Simulation summary

bare amorphous InGaZnO4 substrate, N atom (bonded to 2 C and Hf) of intact adsorbed Hf(NMe2)4, surface coverage 0.86 nm⁻²
functional: r²SCAN ΔSCF on r²SCAN+rVV10 geometries
remark: not checked against measurements; one small patch, and a learned potential made the glass; partly dissociated, with a bond stretched by over 18%
N 1s binding energy shift relative to N bonded to 2 C and one Hf in gas-phase TDMAH: 0.67 eV
nitrogen 1s chemical shift (initial-state part, relative to nitrogen bonded to 2 C and Hf in TDMAH vapour): 1.64 eV
electronic relaxation contribution to the nitrogen 1s core-electron binding energy shift relative to N bound to 2 C and Hf in gas-phase Hf[N(CH3)2]4: -0.97 eV